Computed values

## Sc5ZrN4 in C2/m
r2SCAN meta-GGA results
r2SCAN resistivity of a square wire of width 8 nm at 300 K, including any spin-orbit correction: 30.5 micro-ohm cm
electron transport relaxation time τtr at 300 K (Drude model, r2SCAN, incl. any SOC correction): 19.4 fs
r2SCAN Ziman electron-phonon resistivity at 77 K, SOC-corrected where applicable: 1.76 micro-ohm cm
unscreened free-carrier plasma energy (r2SCAN meta-GGA, any SOC correction included): 2.68 eV
(1/ρ)(dρ/dT) of the phonon-limited resistivity at 300 K in r2SCAN with any SOC correction: 0.470 % per K
ρ_max/ρ_min over crystal directions: 3.98

## TiGeSi in Cmcm
r2SCAN meta-GGA results
r2SCAN resistivity of a square wire of width 8 nm at 300 K, including any spin-orbit correction: 35.1 micro-ohm cm
electron transport relaxation time τtr at 300 K (Drude model, r2SCAN, incl. any SOC correction): 25.3 fs
r2SCAN Ziman electron-phonon resistivity at 77 K, SOC-corrected where applicable: 1.71 micro-ohm cm
unscreened free-carrier plasma energy (r2SCAN meta-GGA, any SOC correction included): 3.04 eV
phonon-limited TCR at 300 K: 0.413 % per K
resistivity anisotropy ρ_max/ρ_min (r2SCAN, with any spin-orbit correction): 3.29